1. CdGaSbSe (R3m, no. 160): PBEsol bulk modulus K 52 GPa
2. Cs$_{4}$K$_{3}$RbTe$_{4}$ (P-43m, no. 215): PBEsol bulk modulus K 12 GPa
3. Na$_{2}$PdS$_{2}$ (Cmc2$_{1}$, no. 36): PBEsol bulk modulus K 42 GPa
4. Zr3CN2 (P-62m): PBEsol bulk modulus K 226 GPa
5. Ta$_{4}$CN$_{3}$ (Cmm2, no. 35): PET-OMat-S (machine-learned potential) bulk modulus K 329 GPa
6. Ba$_{2}$Pd$_{2}$TeSe (C2/m, no. 12): SevenNet-0 (machine-learned potential) bulk modulus K 54 GPa
7. NbNi$_{4}$ (I4/m, no. 87): HSE06 bulk modulus K 222 GPa
8. ZrZnBi (I4/mmm, no. 139): PBEsol bulk modulus K 74 GPa
9. WMo$_{2}$Pt (Ama2, no. 40): EAM (force field) bulk modulus K 290 GPa
10. W$_{2}$Ru$_{2}$CN (Pm, no. 6): PBEsol bulk modulus K 317 GPa
11. CsRb2Na3Bi2 (R-3m): PBEsol bulk modulus K 10 GPa
12. Ta$_{2}$NbSn$_{3}$Se$_{6}$ (P-62m, no. 189): PBEsol bulk modulus K 69 GPa
13. SnZrCl$_{6}$ (R-3, no. 148): PBEsol bulk modulus K 15 GPa
14. Ti3Co (Immm): PET-OMat-S (machine-learned potential) bulk modulus K 123 GPa
15. Li$_{2}$BeSnS$_{4}$ (I-4, no. 82): PBEsol bulk modulus K 46 GPa
16. ScInN$_{2}$ (Pmn2$_{1}$, no. 31): PBEsol bulk modulus K 141 GPa